According to HSE, a thin film exposing the (10-10) face of Zr-Au-In compound ZrAuIn (~12 Å thick, indexed on the ordered crystal's axes, outermost Au replaced by Cu) has a work function of 3.76 eV.
According to HSE, a thin film exposing the (110) face of Ru-Co-Cu-Al compound Ru2CoCuAl4 (thickness: approx. 8 Å) (remark: doubtful) has a work function of 4.79 eV.
According to rev-vdW-DF2, a neutral Sb vacancy (site 5 of 6) in a sheet of Sb6S4Te5 (30-atom cell) (remark: doubtful) has a work function of 5.29 eV.
At the r²SCAN level, the (110) tetragonal W2MoGe3Si3 surface (space group #107) (film thickness 9.2 Å) shows a work function of 4.35 eV.
At the HSE level, the (10-11) rhombohedral Ta-V compound Ta7V6 surface (space group #166) (film thickness 8.6 Å) shows a work function of 4.09 eV.
At the LDA level, the (001) orthorhombic tantalum niobium carbide Ta2NbC3 surface (space group #63) (film thickness 4.4 Å) shows a work function of 3.81 eV.
According to r²SCAN, a thin film exposing the (110) face of Mg-La-Ni-Al compound MgLaNiAl (~8 Å thick, indexed on the ordered crystal's axes, outermost Al replaced by Tl) has a work function of 4.02 eV.
At the HSE level, a thin film exposing the (100) face of Hf-Nb-Ag compound HfNbAg (thickness: approx. 8 Å) shows a work function of 3.63 eV.
According to HSE, the (10-10) hexagonal Zr-Cu-Al compound ZrCuAl surface (space group #189) (film thickness 22.7 Å) has a work function of 3.47 eV.
According to GGA-PBEsol, the (10-10) hexagonal Nb-Cu-Al compound Nb2Cu3Al surface (space group #194) (film thickness 12.8 Å) has a work function of 4.08 eV.
At the optB88-vdW level, the (100) orthorhombic hafnium cobalt germanide Hf3CoGe2 surface (space group #62) (film thickness 10.5 Å) shows a work function of 4.00 eV.
At the SOGGA level, the (11-20) trigonal ordered Hf0.75Ti0.25As surface (space group #156) (film thickness 3.7 Å) shows a work function of 4.62 eV.
According to mTASK, the (110) tetragonal Ag-Sn compound AgSn surface (space group #87) (film thickness 15.0 Å) has a work function of 3.91 eV.
At the LDA level, the (001) tetragonal iridium indium oxide IrIn2O6 surface (space group #136) (film thickness 14.7 Å) (remark: doubtful) shows a work function of 4.99 eV.
According to optB88-vdW, a thin film exposing the (100) face of lanthanum platinum rhodium germanide LaPtRhGe2 (~8 Å thick, indexed on the ordered crystal's axes, outermost Pt replaced by Ir) has a work function of 4.09 eV.
At the r²SCAN level, the (001) monoclinic Ce-Ru-Sn compound CeRuSn surface (space group #12) (film thickness 19.2 Å) shows a work function of 4.13 eV.
At the r²SCAN+D3(BJ)-ATM level, the (100) tetragonal titanium vanadium germanide Ti2VGe2 surface (space group #127) (film thickness 13.1 Å) shows a work function of 4.01 eV.
At the r²SCAN+SOC level, the (001) surface of La2HfZrPt2 (space group Ibam) (4.7 Å film) shows a work function of 2.79 eV.
As measured, In (I4/mmm) has a work function of 4 eV. At the HSE level, the (001) surface of In (space group P4132) (8.1 Å film) shows a work function of 3.93 eV.
At the GGA-PBEsol level, a thin film exposing the (001) face of scandium zirconium nitride Sc2ZrN3 (film thickness ~10 Å, {110}-oriented with respect to the parent cubic axes, Al in place of the outermost Sc) shows a work function of 4.46 eV.
According to GGA-PBEsol, the (11-20) surface of LaAuAs (space group P3m1) (8.8 Å film) has a work function of 4.14 eV.
According to HSE, the (110) cubic Mn-Rh-Ni-Ga compound MnRhNiGa surface (space group #216) (film thickness 6.2 Å) has a work function of 4.35 eV.
According to r²SCAN, the (110) surface of Y4ZnAl (space group P4/mmm) (9.9 Å film) has a work function of 3.23 eV.
According to r²SCAN, the (110) tetragonal cobalt silicide Co8Si surface (space group #139) (film thickness 20.8 Å) has a work function of 4.39 eV.
At the GGA-PBEsol level, the (10-10) hexagonal Ba-Mg compound BaMg2 surface (space group #194) (film thickness 17.0 Å) shows a work function of 2.46 eV.
At the rVV10 level, a sheet of TaWS4 (space group Pmmn) (2 layers) shows a work function of 6.00 eV.
According to HSE, the (100) monoclinic Ag2Te2Se surface (space group #12) (film thickness 6.9 Å) has a work function of 4.70 eV.
According to r²SCAN, the (100) tetragonal Co-Ni-Cu compound Co2NiCu surface (space group #119) (film thickness 3.5 Å) has a work function of 4.58 eV.
According to HSE, the (100) surface of Nb2Au (space group P4/nmm) (10.1 Å film) has a work function of 3.69 eV.
According to SG4, a thin film exposing the (010) face of Ir-Rh-In compound IrRh2In3 (film thickness ~13 Å, {110}-oriented with respect to the parent cubic axes, Zn in place of the outermost In) has a work function of 4.65 eV.
At the TM level, the (11-20) trigonal tantalum tungsten nitride TaWN surface (space group #156) (film thickness 4.6 Å) shows a work function of 3.79 eV.
According to vdW-DF3-opt1, the (110) surface of Sc5ZrIn4 (space group P4/mmm) (4.6 Å film) has a work function of 3.83 eV.